First-principles data

wolframite-type scandium orthotantalate, hydrogen dopant on an oxygen site (H_O) (next to 2 Sc and 1 Ta), 1 of 16 replaced; r²SCAN+D3(BJ) (remark: doubtful: it includes the strain energy of another functional's geometry); energy of substitution: 6.0 eV
NbW2Ge2Si4 (Fmm2), hafnium dopant on a niobium site (Hf_Nb), 1 of 4 replaced; r2SCAN (remark: doubtful); energy of substitution: 0.3 eV
K2CaCdSb2 (P-4m2), bismuth dopant on a cadmium site (Bi_Cd), 1 of 4 replaced; PBEsol; energy of substitution: 1.1 eV
palmierite-type Ba3Nb2O8 (R-3m), hafnium dopant on a barium site (Hf_Ba) (4-fold site), 1 of 6 replaced; PBEsol (remark: doubtful); energy of substitution: 4.5 eV
Ti3TaRu2 (P4/mmm), zirconium dopant on a tantalum site (Zr_Ta), 1 of 4 replaced; HSE06; energy of substitution: 0.2 eV
delafossite PtCoO2, lithium dopant on a cobalt site (Li_Co), 1 of 7 replaced; HSE06; energy of substitution: 0.6 eV
BaPd2Sb2 (P4/nmm), bismuth dopant on an antimony site (Bi_Sb) (4-fold site), 1 of 12 replaced; HSE06; energy of substitution: 0.3 eV
Cr2Ti3CN4 (R3m), vanadium dopant on a titanium site (site 3 of 3), 1 of 12 replaced; PBEsol; energy of substitution: 1.2 eV